First-principles data

Within r²SCAN, BaLaNi2Sb2 in P-3m1 is found to have a ΔE_f of -0.9 eV per atom.
MnZrF6 in Fm-3m (on the lattice of MnTiF6) was studied in TPSS, where its largest on-site spin moment equals 4.579 μB.
trigonal As1 Ga4 P3 in P3m1, trigonal (ε_biax = -1% in the (112̄0) plane) was studied in HSE, where its calculated minimum direct band gap equals 1.735 eV.
Fe3N2 in I4/mmm (-0.75% uniaxial strain along [100]) was studied in r²SCAN (remark: not the ground state), where its net magnetic moment μ equals 0.0 μB/atom.
Hg3Bi2I2 in P-1 was studied in rVV10 (remark: doubtful: it relaxed to a cell whose proportions differ from the given one's by over 8%), where its calculated electronic band gap equals 0.0 eV.
tetragonal V-Co compound V₂Co₃ in I4/mmm, tetragonal was studied in PET-OMat-S (machine-learned potential) (remark: without LO-TO splitting), where its ω_max(Γ) equals 263 cm-1.
Within EAM (force field), MgAg2Al2 in C2/m (+1.2% biaxial strain in the (001) plane) (remark: doubtful: it relaxed to a cell whose proportions differ from the given one's by over 8%) is found to have an E_strained − E_unstrained of 1.822 meV atom⁻¹ and a direction-averaged in-plane stress σ_ip (positive for tension) of 1.324 GPa.
Within r²SCAN, tetragonal AgGaO₂ (silver gallium oxide) in I4̄2d, tetragonal is found to have a calculated minimum direct band gap of 0.572 eV. As measured, AgGaO2 (β, cristobalite structure, Pna21) has a band gap of 2.18 eV.
tetragonal Fe-Ni compound FeNi₃ in I4/mmm, tetragonal (in the FePd₃ lattice) was studied in GGA-PBEsol, where its softest optical mode frequency at q = 0 (negative if unstable) equals 90.68 cm-1.
orthorhombic Ta-Rh compound Ta₃Rh₅ in Cmmm, orthorhombic (ε_biax = +0.8% in the (001) plane) was studied in BEEF-vdW, where its V/N equals 16 Å³ per atom.
tetragonal Cu-Au-Ag-In compound CuAuAgIn in I4̄m2, tetragonal was studied in MACE-MPA-0 (machine-learned potential), where its bulk modulus B_0 equals 92 GPa.
Within r²SCAN, cotunnite-type ZrO2 in Pnma (remark: doubtful: two programs disagree under PBEsol) is found to have a ΔE_f of -3.7 eV per atom. Experimentally, ZrO2 (baddeleyite, P21/c) has a formation enthalpy of -258.2 kcal/mol.
In2Ga2N3As in Pmm2 (on the lattice of In2Al2N3As) was studied in r²SCAN, where its softest optical mode frequency at q = 0 (negative if unstable) equals 59.57 cm-1.
InAl2AsSb2 in P3m1 was studied in HSE, where its bulk modulus B_0 equals 55 GPa.
Within LDA, orthorhombic Ta-Nb-V compound TaNb₂V₂ in Cmcm, orthorhombic (remark: doubtful: it includes the strain energy of another functional's geometry) is found to have a ΔE_mix vs. I4/mmm Ta₃V₂ and I4/mmm Nb₃V₂ of 4.528 meV atom⁻¹.
Within PET-OMat-S+D3(BJ) (machine-learned potential), tetragonal scandium indium aluminum nitride ScInAl₂N₄ in P4̄m2, tetragonal is found to have a bulk modulus B_0 of 163 GPa.